PBEsol on HSE06 geometries predicts that the Vac<sub>Zr</sub> defect in zircon (ZrSiO<sub>4</sub>) (charge +1, spin 1/2, about C1 symmetry, nucleus: Si with 4 O at 1.60 to 1.70 Å, 1.7 Å from the atom with the most spin) (remark: the state is in doubt) has a Voronoi spin population of the atom of -0.005 electrons.